Simulation summary

V_O + 2 N (replacing 2 O beside the vacancy) near the a-InGaZnO₄/a-SiO₂ interface (model no. 2), z = 6.6 Å into amorphous InGaZnO₄, with z = 0 at interface 1 by HSE06 (remark: one site in one model) => net spin moment (charge state +4) 0.00 μB
a C dangling bond (backed by three Si) near the interface of nitrided SiO2 on 4H-SiC(11-20), 0.8 Å into the 4H-SiC from interface 1 by HSE06 (remark: one site in one model) => net spin moment (charge state +1) 0.00 μB, length of the C atom's shortest bond, to Si (charge state +1) 1.847 Å, intrinsic atomic orbital (IAO) charge of the C atom (charge state +1) -0.64 e
an O vacancy with added F near the interface of amorphous Al2O3 on amorphous InGaZnO4, 5.1 Å into the amorphous Al2O3 from interface 1 by HSE06 (remark: one site in one model) => net spin moment (charge state +1) 0.00 μB, length of the F atom's shortest bond, to Al (charge state +1) 1.786 Å, intrinsic atomic orbital (IAO) charge of the F atom (charge state +1) -0.47 e
substrate-free 1L 2H-WSe₂ with one C adatom by HSE06 (remark: the same atoms are lower as another defect; such sites, shapes and spins missed their lab check) => net spin moment (charge +2) 0.0 μB, distance from the C atom to its nearest neighbour, Se (charge +2) 1.95 Å, height of the C atom above the sheet's outer atomic plane (charge +2) 0.21 Å, Bader charge of the C atom (charge +2) -0.89 e, net spin moment (charge +1) 1 μB, distance from the C atom to its nearest neighbour, Se (charge +1) 1.92 Å
H_i close to the Si(110)–SiO₂ boundary, depth 0.0 Å in Si (interface 2), bonded to 1 O in charge state +1 and to 1 Si in charge state -1 by HSE06 (remark: one site in one model) => net spin moment (charge state -1) 0.00 μB, length of the H atom's shortest bond, to Si (charge state -1) 1.521 Å, intrinsic atomic orbital (IAO) charge of the H atom (charge state -1) -0.17 e
an O vacancy near the interface of SiO2 on Si0.5Ge0.5(001) strained to Si, 4.5 Å into the amorphous SiO2 from interface 2, at a site bonded to 2 Si by HSE06 (remark: one site in one model) => net spin moment (charge state 0) 0.00 μB, shortest distance across the vacancy, Si-Si (charge state 0) 2.51 Å
substrate-free 1L 2H-MoS₂ with one Cu adatom by HSE06 (remark: such sites, shapes and spins missed their lab check) => net spin moment (charge +1) 0.0 μB, distance from the Cu atom to its nearest neighbour, S (charge +1) 2.26 Å, height of the Cu atom above the sheet's outer atomic plane (charge +1) 1.26 Å, Bader charge of the Cu atom (charge +1) 0.60 e, net spin moment (charge 0) 1 μB, distance from the Cu atom to its nearest neighbour, S (charge 0) 2.27 Å
C_Se in free-standing monolayer 2H-MoSe₂ by HSE06 (remark: such sites, shapes and spins missed their lab check) => net spin moment (charge -1) 1 μB, distance from the C atom to its nearest neighbour, Mo (charge -1) 2.02 Å, Bader charge of the C atom (charge -1) -0.98 e, net spin moment (charge -2) 0.0 μB, distance from the C atom to its nearest neighbour, Mo (charge -2) 1.99 Å, Bader charge of the C atom (charge -2) -1.04 e
O-deficient site (V_O) with added H close to the a-HfO₂/a-SiO₂ interface, z = 1.2 Å into amorphous HfO₂, with z = 0 at interface 1 by HSE06 (remark: one site in one model; the passivant doesn't stay bonded at the defect) => net spin moment (charge state +2) 1 μB, length of the H atom's shortest bond, to O (charge state +2) 0.968 Å, intrinsic atomic orbital (IAO) charge of the H atom (charge state +2) 0.39 e, largest Hirshfeld spin of one atom, on Hf (charge state +2) 0.37 μB
an N vacancy near the interface of SiO2 on Si3N4, 6.2 Å into the amorphous Si3N4 from interface 2, at a site bonded to 3 Si by HSE06 (remark: one site in one model) => net spin moment (charge state -2) 1 μB, shortest distance across the vacancy, Si-Si (charge state -2) 2.71 Å, largest Hirshfeld spin of one atom, on Si (charge state -2) 0.42 μB
O vacancy decorated with 2 H atoms near the amorphous HfO₂/amorphous In₂O₃ interface, z = 0.6 Å into amorphous In₂O₃, with z = 0 at interface 1 by HSE06 (remark: one site in one model; the passivant doesn't stay bonded at the defect) => net spin moment (charge state +3) 1 μB, largest Hirshfeld spin of one atom, on In (charge state +3) 0.27 μB
a Ge dangling bond (backed by three O) near the interface of nitrided GeO2 on Ge(001), 5.1 Å into the amorphous GeO2 from interface 1 by HSE06 (remark: one site in one model; the defect moves or rebonds away from this site) => net spin moment (charge state +1) 0.00 μB, length of the Ge atom's shortest bond, to O (charge state +1) 1.722 Å, intrinsic atomic orbital (IAO) charge of the Ge atom (charge state +1) 1.66 e
Sb adatom on a freestanding 1T-phase SnS₂ monolayer by HSE06 (remark: such sites, shapes and spins missed their lab check) => net spin moment (charge +2) 1 μB, distance from the Sb atom to its nearest neighbour, S (charge +2) 2.45 Å, height of the Sb atom above the sheet's outer atomic plane (charge +2) 1.83 Å, Bader charge of the Sb atom (charge +2) 1.05 e, net spin moment (charge +1) 0.0 μB, distance from the Sb atom to its nearest neighbour, S (charge +1) 2.63 Å
O vacancy with added H near the interface of Al2O3 on GaN(0001), interface 1 between GaN (Ga face, (0001)) and amorphous Al₂O₃, 0.8 Å into the Al₂O₃ by HSE06 (remark: one site in one model) => net spin moment (charge state +1) 0.00 μB, length of the H atom's shortest bond, to Ga (charge state +1) 1.651 Å, intrinsic atomic orbital (IAO) charge of the H atom (charge state +1) -0.18 e
Ti_Mo in free-standing monolayer 2H-MoTe₂ by HSE06 (remark: the spin is unsure; such sites, shapes and spins missed their lab check) => net spin moment (charge +1) 3 μB, net spin moment (charge 0) 2 μB